Calculated properties

| Formula | Symmetry | Functional | Result |
|---|---|---|---|
| monoclinic C4H6N10 | P21/c, monoclinic | r2SCAN+rVV10 | elastic constant (C44) 31.6 GPa; elastic constant (C55) 19.6 GPa; elastic constant (C66) 9.7 GPa; elastic constant (C15) 4.5 GPa; elastic constant (C25) 16.1 GPa; elastic constant (C35) 22.4 GPa |
| hexagonal Ge1 N2 Ti3 | P63/mmc, hexagonal | DFT (r2SCAN) | elastic constant (C11) 353 GPa; elastic constant (C12) 116 GPa; elastic constant (C13) 147 GPa; elastic constant (C33) 368 GPa; elastic constant (C44) 144 GPa |
| orthorhombic C5H7O2Tl | Iba2, orthorhombic | r2SCAN+rVV10 | elastic constant (C11) 20.7 GPa; elastic constant (C12) 10.1 GPa; elastic constant (C13) 16.0 GPa; elastic constant (C22) 28.0 GPa; elastic constant (C23) 5.0 GPa; elastic constant (C33) 21.1 GPa |
| SrGa2P2 | P2/m | DFT (r2SCAN) | elastic constant (C44) 33.7 GPa; elastic constant (C55) 41.9 GPa; elastic constant (C66) 68.9 GPa; elastic constant (C15) 2.1 GPa; elastic constant (C25) 6.0 GPa; elastic constant (C35) 5.1 GPa |
| orthorhombic Pd1 Pt1 Ta2 | Cmmm, orthorhombic | DFT (r2SCAN) | elastic constant (C11) 444 GPa; elastic constant (C12) 172 GPa; elastic constant (C13) 112 GPa; elastic constant (C22) 407 GPa; elastic constant (C23) 169 GPa; elastic constant (C33) 449 GPa |
| Ni9AlB8 | Cmcm | DFT (r2SCAN) | elastic constant (C11) 429 GPa; elastic constant (C12) 176 GPa; elastic constant (C13) 166 GPa; elastic constant (C22) 366 GPa; elastic constant (C23) 213 GPa; elastic constant (C33) 384 GPa |
| orthorhombic Cu4 Si1 Sr1 | Cmmm, orthorhombic | DFT (r2SCAN) | elastic constant (C44) 47.8 GPa; elastic constant (C55) 55.7 GPa; elastic constant (C66) 29.0 GPa |
| monoclinic C14H10Cl4 | P21, monoclinic | r2SCAN+rVV10 | elastic constant (C46) 1.1 GPa |
| MnV3Sb2(PO4)6 | P1 | r2SCAN+U | elastic constant (C45) 1.3 GPa; elastic constant (C46) 0.7 GPa; elastic constant (C56) -1.7 GPa |
| monoclinic B1 Ca2 Ge2 Ir2 | C2/m, monoclinic | DFT (r2SCAN) | elastic constant (C11) 136 GPa; elastic constant (C12) 61.5 GPa; elastic constant (C13) 50.5 GPa; elastic constant (C22) 203 GPa; elastic constant (C23) 46.1 GPa; elastic constant (C33) 159 GPa |
| monoclinic Cu3 F4 K2 O12 P4 | P21/c, monoclinic | DFT (r2SCAN) | elastic constant (C11) 65.3 GPa; elastic constant (C12) 19.3 GPa; elastic constant (C13) 18.7 GPa; elastic constant (C22) 84.9 GPa; elastic constant (C23) 27.2 GPa; elastic constant (C33) 60.0 GPa |
| tetragonal Ca1 Ge2 Pd1 Rh1 | I-4m2, tetragonal | DFT (r2SCAN) | elastic constant (C11) 154 GPa; elastic constant (C12) 63.6 GPa; elastic constant (C13) 88.3 GPa; elastic constant (C33) 159 GPa; elastic constant (C44) 50.7 GPa; elastic constant (C66) 36.2 GPa |
| MgMnF4 | C2/c | r2SCAN+U | elastic constant (C44) 42.5 GPa; elastic constant (C55) 54.3 GPa; elastic constant (C66) 30.8 GPa; elastic constant (C15) -1.3 GPa; elastic constant (C25) -0.2 GPa; elastic constant (C35) -0.8 GPa |
| ScTa2NbC4 | P2/m | DFT (r2SCAN) | elastic constant (C44) 231 GPa; elastic constant (C55) 230 GPa; elastic constant (C66) 213 GPa; elastic constant (C15) -30.5 GPa; elastic constant (C25) 28.1 GPa; elastic constant (C35) -5.2 GPa |
| orthorhombic Al6 Cu2 Ni1 | Immm, orthorhombic | DFT (r2SCAN) | elastic constant (C44) 64.2 GPa; elastic constant (C55) 54.1 GPa; elastic constant (C66) 64.7 GPa |
| tetragonal Au1 In3 Sc4 | P4/mmm, tetragonal | DFT (r2SCAN) | elastic constant (C11) 98.2 GPa; elastic constant (C12) 55.4 GPa; elastic constant (C13) 73.4 GPa; elastic constant (C33) 96.1 GPa; elastic constant (C44) 58.3 GPa; elastic constant (C66) 52.4 GPa |